Calculated properties

crystal, space group, system, functional, remark, ∫(ρ↑ − ρ↓) dV over the atom's Voronoi cell [electrons]
A-lanthanum sesquioxide, -, "hafnium-oxygen pair (Hf(La)–O(i)), charge 0, spin 1/2, about Cs symmetry, nucleus: La with 7 O at 2.37 to 2.72 Å, 2.42 Å from the atom with the most spin", r2SCAN on HSE06 geometries, this charge is never the stable one, 0.016
carbon, Fd-3m, "aluminum-tin pair (Al(C)–Sn(C)), charge 0, spin 1/2, about Cs symmetry, nucleus: C with 2 C at 1.45 Å, 1 Al at 1.76 Å and 1 Sn at 2.13 Å, with the most spin", r2SCAN on HSE06 geometries, -, 0.389
ferroelectric orthorhombic hafnium(IV) oxide, -, "titanium at the hafnium position (Ti(Hf)), charge -2, spin 1, about C1 symmetry, nucleus: Ti with 7 O at 2.15 to 2.40 Å, part of the defect and with the most spin", PBEsol on HSE06 geometries, the electron may be partly the host's own, 1.449
monoclinic zirconium(IV) oxide, -, "magnesium-tantalum pair (Mg(Zr)–Ta(Zr)), charge 0, spin 1/2, about C1 symmetry, nucleus: Ta with 7 O at 1.87 to 2.29 Å, part of the defect, 4.26 Å from the atom with the most spin", HSE06, this charge is never the stable one, 0.000
4H-SiC, P63mc, "Be on Si's site next to interstitial F, 4H polytype, charge 0, spin 1/2, on the hexagonal site of Si, about Cs symmetry, nucleus: Si with 4 C at 1.88 to 1.89 Å, 4.54 Å from the atom with the most spin", r2SCAN on HSE06 geometries, -, 0.009
HfZrO4, Pc, "Al on Hf's site next to Ta on Hf's site, polar orthorhombic phase, Hf and Zr in alternate (001) planes, charge +1, spin 1/2, about C1 symmetry, nucleus: Hf with 7 O at 2.05 to 2.27 Å, 3.72 Å from the atom with the most spin", DD-PBE0 on HSE06 geometries, -, -0.001
elemental silicon, -, "tin-copper pair (Sn(Si)–Cu(i)), charge 0, spin 1/2, about C2v symmetry, nucleus: Si with 4 Si at 2.34 to 2.36 Å, 4.77 Å from the atom with the most spin, mean of 2 alike", DD-PBE0 on HSE06 geometries, probably depends on the cell's size, 0.021
wurtzite ZnO, P63mc, "Cu on Zn's site next to S on O's site, charge 0, spin 1/2, about Cs symmetry, nucleus: Cu with 3 O at 1.91 to 2.12 Å and 1 S at 2.22 Å, part of the defect and with the most spin", PBEsol on HSE06 geometries, -, 0.500